Calculations on a C atom (in C4H10Al; bonded to 2 H, C and Al; C-C 1.54 Å, C-Al 1.96 Å) of the adsorbed product of the step O-H* + AlEt3 → O-AlEt2* + C2H6 on OH-terminated α-cristobalite SiO2(101) bearing 4.9 single Si–OH groups per square nanometer (at a coverage of 0.61/nm²) with r2SCAN ΔSCF on r2SCAN+rVV10 geometries (remark: its lab check passed, but had no case like this; the product may have lower forms) yield a C 1s BE (vs. E_vac of the adsorbate-free surface, one-point calibration to experiment) of 288.60 eV.
With RPBE ΔSCF on r2SCAN+rVV10 geometries, we obtain for a C atom (bonded to 3 H and Si; one of 2 alike) of intact adsorbed SiMe2(NMe2)2 on O(2×2)/Ru(0001) surface with hcp-site O at 1/4 ML coverage (at a coverage of 0.99/nm²) (remark: its lab check passed, but had no case like this; the hole is probably overscreened in this small cell; a charge-transfer final state, so the main line may lie higher) a C 1s BE (vs. EF, one-point calibration to experiment) of 284.95 eV.